Calculated properties

Task: estimate the AM05+U result for CsAuZnTe2 [Cmme].
Answer: calculated widest DOS gap near the Fermi level E_F 1.439 eV and calculated E_gap (HOMO-LUMO) 1.439 eV

Task: estimate the r2SCAN meta-GGA result for a Si_Al center (5-fold site) in CaZn2Al2 [Cmme] (1/12 substitution).
Answer: substitution energy -0.4 eV

Task: estimate the HSE06 hybrid DFT result for a neutral O vacancy in PbO [I4/m] (24-atom cell).
Answer: calculated widest DOS gap near the Fermi level E_F 1.048 eV and calculated E_gap (HOMO-LUMO) 0.922 eV
Measurements on undoped PbO (litharge (α, tetragonal), P4/nmm) find a band gap of 1.9 eV.

Q: What does r2SCAN meta-GGA give for the CaPdMnGe2(100) surface [I-4m2] (8.3 Å thin film)?
A: The calculated band gap E_g is 0.0 eV.

Q: What does PET-OMat-S (machine-learned potential) give for a neutral Mg_Cd center (site 1 of 2) in MgCd2Zn3Se6 [P3m1] (36-atom cell, μ_i = μ_i(pure element))?
A: The E_f is -1.3 eV.

Q: What does PET-OMAD-S (machine-learned potential) give for RbKSrCr2O8 [R3m]?
A: The volume is 15 Å^3/atom.

Q: What does r2SCAN+SOC give for the SnGe2(001) surface [I4_1/amd] (9.0 Å film with H-terminated surfaces)?
A: The electron affinity χ is 4.0 eV.

Task: estimate the DFT (PBEsol) result for the orthorhombic NiGe(010) surface (6.9 Å thin film).
Answer: electronic density of states near the Fermi level (within about 0.4 eV) 0.531 states/eV per atom

Task: estimate the DFT (PBEsol) result for a (10-10) film of Zr6Ga2Al (about 13 Å thick (on the ordered crystal's own axes), with Zn for the outermost Ga).
Answer: work function 3.7 eV

Task: estimate the HSE06 hybrid DFT result for the MoSi2(001) surface [Pnma] (4.2 Å thin film).
Answer: electronic density of states near the Fermi level (within about 0.2 eV) 0.193 states/eV per atom

Q: What does HISS give for the BaTeS3(001) surface [Pnma] (5.5 Å thin film)?
A: The electron affinity χ is 2.3 eV.

Task: estimate the MN15 result for La4Cs4SeS3Te4 [R3m].
Answer: calculated band gap E_g 3.2 eV

Task: estimate the r2SCAN meta-GGA result for the PbCd4Te5(100) surface [Imm2] (9.2 Å thin film).
Answer: electron affinity χ 3.5 eV

Task: estimate the DFT-LDA result for Ge substituting for As (8-fold site) in Ca6As3O2 [Fmmm] (1 in 9).
Answer: electronic density of states near the Fermi level (within about 0.4 eV) 0.467 states/eV per atom

Q: What does r2SCAN meta-GGA give for a Ge_Si center (site 1 of 2) in Hf2NiSi3 [Fmmm] (1/18 substitution)?
A: The substitution energy is 0.7 eV.

Q: What does r2SCAN meta-GGA give for a (001) slab of Fe2PdNi6 (~7 Å thick, indexed on the ordered crystal's axes, outermost Ni replaced by Pt)?
A: The work function is 4.8 eV.

Q: What does vdW-DF3-opt2 give for the (10-10) surface of MgYZn [P-62m] (19.3 Å film) (remark: doubtful: it includes the strain energy of another functional's geometry)?
A: The surface energy γ is 1.3 J/m2.

Task: estimate the PBEsol+DMFT result for the Fe5Sn(100) surface [C2/m] (14.3 Å thin film).
Answer: calculated band gap E_g 0.0 eV

Q: What does r2SCAN+D4 give for Li9NS3 [Pm-3m]?
A: The calculated widest DOS gap near the Fermi level E_F is 2.957 eV and the calculated E_gap (HOMO-LUMO) is 2.957 eV.

Q: What does DD-RSH-CAM give for an Ag_Fe center (site 2 of 2) in β-FeSi2 (1/8 substitution) (remark: doubtful: the moment doesn't fit the electron count, so bands are partly filled on this k-mesh)?
A: The calculated E_gap (HOMO-LUMO) is 0.000 eV, the net spin magnetic moment per cell is 2.5 Bohr magnetons and the max. atomic spin moment m_s is 2.725 Bohr magnetons.

Task: estimate the r2SCAN meta-GGA result for a neutral Tl vacancy in Tl2WCl4Br2 [C2/m] (36-atom cell, from the pure elements).
Answer: E_f 0.9 eV

Task: estimate the HSE06 hybrid DFT result for the NaAsS2(001) surface [C2/c] (13.7 Å thin film).
Answer: avg. NN distance r_NN 2.393 angstrom, slab thickness d between the centres of the outermost atoms 11.23 angstrom and shortest nearest-neighbor distance 2.165 angstrom

Q: What does r2SCAN meta-GGA give for Lu substituting for Y in Y2ScGa2 [P4/mbm] (1 in 12)?
A: The substitution energy is 0.1 eV.

Q: What does HSEsol give for the Mg3Zr4(001) surface [I4/mmm] (16.9 Å thin film) (remark: doubtful: it includes the strain energy of another functional's geometry)?
A: The surface energy γ is 1.0 J/m2.

Task: estimate the HSE06 hybrid DFT result for a neutral Pt_Ag center (site 2 of 7) in PtPdAg14 [Amm2] (32-atom supercell).
Answer: electronic density of states near the Fermi level (within about 0.4 eV) 0.251 states/eV per atom

Q: What does HISS give for the (101) surface of Ti5TaIn4 [P4/mmm] (11.7 Å film)?
A: The electronic density of states near the Fermi level (within about 0.2 eV) is 0.526 states/eV per atom.

Q: What does PBEsol+DMFT give for Sr2FePbO6 [P21/c] (remark: not the ground state)?
A: The maximum long-time d-shell magnetic moment in the paramagnetic phase is 3.785 Bohr magnetons and the max. instantaneous d moment is 3.924 Bohr magnetons.

Task: estimate the rev-vdW-DF2 result for a Hg_Ga center (site 2 of 3) in GaAlO3 [Cm] (1/9 substitution).
Answer: net spin magnetic moment per cell 1 Bohr magnetons and max. atomic spin moment m_s 0.214 Bohr magnetons

Q: What does r2SCAN meta-GGA give for a C_N center (5-fold site) in Ca3MnN3 [Cmcm] (1/12 substitution)?
A: The net spin magnetic moment per cell is 1 Bohr magnetons and the max. atomic spin moment m_s is 1.663 Bohr magnetons.

Q: What does rVV10 give for ScMo2In4 [I4/mmm]?
A: The calculated band gap E_g is 0.0 eV.

Task: estimate the PET-OMat-S (machine-learned potential) result for an Au_Pt center in MnPt2Ag [P2/m] (1/16 substitution).
Answer: substitution energy 0.2 eV

Task: estimate the rev-vdW-DF2 result for Cs2TeCl4Br2 [I4/mmm].
Answer: calculated band gap E_g 2.0 eV